With r²SCAN, we obtain for Y on Zn's site in Zn2SnO4 (space group P4122) (on the 4c site with 4 O neighbours at a mean 1.99 Å) a net atomic charge of Y from Bader analysis, defect charge state +1 of 2.23 e.

With r²SCAN, we obtain for Y on Ge's site in GeSi3 (space group P-4m2) (an ordered alloy) (remark: may be far off, from a poor partition) a net atomic charge of Y from Bader analysis, defect charge state 0 of 1.67 e and a net atomic charge of Y from Bader analysis, defect charge state -1 of 1.68 e.

With r2SCAN+rVV10, we obtain for a top Y atom (originally bonded to 5 O) carrying 3 HCOO (the surface has 3 H on its O atoms) on bare bixbyite Y₂O₃(111) surface (surface area of 1.94 nm² per cell) (remark: a state may be metastable) a q_Bader(Y) of 2.19 e, a Σq_Bader over the ligands of -2.52 e, an outward displacement Δz of the yttrium atom of 0.05 angstrom, a shortest Y–surface bond length of 2.08 angstrom and a CN of Y to the surface (remaining bonds, excluding ligands) of 3.

With r2SCAN+rVV10, we obtain for a top Y atom (originally bonded to 8 F) carrying 2 H (the surface has 2 F fewer) on YF3(010) (1.66 nm² cell) a q_Bader(Y) of 2.33 e, a Σq_Bader over the ligands of -1.31 e, an outward displacement Δz of the yttrium atom of -0.07 angstrom, a shortest Y–surface bond length of 2.21 angstrom and a CN of Y to the surface (remaining bonds, excluding ligands) of 6.

Calculations on Y on Zr's site in HfZrO4 (space group P21) (an ordered alloy) with r²SCAN yield a net atomic charge of Y from Bader analysis, defect charge state +1 of 2.25 e and a net atomic charge of Y from Bader analysis, defect charge state -1 of 2.25 e.